adsorbed Si₂H₆ on Rh(111) with preadsorbed F at 9.9 atoms/nm², 1.01 nm² of surface per periodic cell
functional: optB88-vdW//rev-vdW-DF2
remark: the same calculation in rev-vdW-DF2 missed its lab check on clean surfaces; it may split as it lands
adsorption energy ΔE_ads (exothermic negative): -1.94 eV

HCOOH on CH₃-precovered Ru(0001) (5.9 CH₃/nm²), 1.02 nm² of surface per periodic cell
functional: rev-vdW-DF2
remark: this method missed its lab check on clean surfaces
adsorption energy ΔE_ads (exothermic negative): -0.70 eV
change in adsorption energy relative to the clean surface (positive = weaker binding): 0.14 eV

adsorbed MoCl₄ on Mo(321) with preadsorbed Si at 5.4 atoms/nm², 1.11 nm² of surface per periodic cell
functional: r²SCAN+rVV10//rev-vdW-DF2
remark: the same calculation in rev-vdW-DF2 missed its lab check on clean surfaces; it may split as it lands
adsorption energy ΔE_ads (exothermic negative): -3.73 eV

Ni(dmap)2 adsorbed on Al/Ni-terminated NiAl(110) precovered with 2.4 CH3 per nm², 1.64 nm² cell, dmap: 1-dimethylamino-2-propoxide
functional: optB88-vdW//rev-vdW-DF2
remark: the same calculation in rev-vdW-DF2 missed its lab check on clean surfaces
adsorption energy ΔE_ads (exothermic negative): -2.15 eV
change in adsorption energy relative to the clean surface (positive = weaker binding): 0.19 eV

CH₃ on PF₃-precovered Ir(111) (2.9 PF₃/nm²), 1.03 nm² of surface per periodic cell
functional: RPBE//rev-vdW-DF2
remark: the same calculation in rev-vdW-DF2 missed its lab check on clean surfaces
adsorption energy ΔE_ads (exothermic negative): -1.74 eV
change in adsorption energy relative to the clean surface (positive = weaker binding): -0.05 eV

O₃ adsorbed on α-quartz SiO₂(101̄0) with 7.6 vicinal silanols per nm², associative (non-dissociative) adsorption at 0.76 nm⁻²
functional: r²SCAN+rVV10
remark: this method missed its lab check
adsorbate binding energy E_b (more negative = stronger binding): -0.31 eV

Si₀.₅Ge₀.₅(100)-(2×1) with Cl-capped dimers (one Cl per dimer atom) and adsorbed NO, associative (non-dissociative) adsorption at 0.82 nm⁻²
functional: rev-vdW-DF2//r²SCAN+rVV10
remark: not checked against measurements; the gap nearly closes, so it's sensitive to the cell and method; one random arrangement of the alloy; at best metastable, as a reacted form is lower in r2SCAN+rVV10
adsorbate binding energy E_b (more negative = stronger binding): -0.13 eV

SiH2I2 adsorbed on Ru/Si-terminated CsCl-type RuSi(110) precovered with 5.1 I per nm², 0.97 nm² cell
functional: optB88-vdW//rev-vdW-DF2
remark: the same calculation in rev-vdW-DF2 missed its lab check on clean surfaces
adsorption energy ΔE_ads (exothermic negative): -0.61 eV